BEEF-vdW run on SnSiSe₄ (space group P1̄, #2) finished: volume per atom = 27 A^3/atom